DFT-HSE06 predicts that H2NiO2 (Pmn21, no. 31) has a calculated band gap of 4.8 eV. Experiment gives H2NiO2 (P-3m1) an optical gap of 3.7 eV (approximate, p-type, discharged electrode material, optical absorption). DFT-r2SCAN gives Ti3N2 (R-3c) a net moment of 0.0 μB per atom.